Computed values

Q: What does a mean-field microkinetic model on optB88-vdW//rev-vdW-DF2 (worse than guessing on published processes) give for thermal atomic layer deposition of Ru on Ru(10-15) from RuO4 and CH3OH, with RuO4 dosed first (doses: 10 Pa for 2 s then 100 Pa for 10 s, with 5 s purges) (remark: this model missed its lab check; every site acts as a step edge in the model; no growth of Ru; that may be false, as this functional puts deposition too far uphill)?
A: The net Ru GPC at 100 °C is 0.00 atoms/nm².

Task: estimate the a mean-field microkinetic model on rev-vdW-DF2 (worse than guessing on published processes) result for thermal ALD of RuSi on Ru/Si-terminated CsCl-type RuSi(110) from Ru(Me-amd)2(CO)2, then Si3H8 (doses: 10 Pa for 2 s then 100 Pa for 10 s, with 5 s purges, Me-amd: N,N'-dimethylacetamidinate) (remark: this model missed its lab check; growth from the precursor alone may be false; the model has no sink for the precursor's carbon, so any that stays limits growth; no growth of RuSi, with solid Si3N4 favoured; that may be false, as this functional puts deposition too far uphill; not yet steady).
Answer: net Ru GPC at 100 °C 0.00 atoms/nm², net Si GPC at 100 °C 0.00 atoms/nm², net Ru GPC at 300 °C 0.0098 atoms/nm² and net Si GPC at 300 °C 0.015 atoms/nm²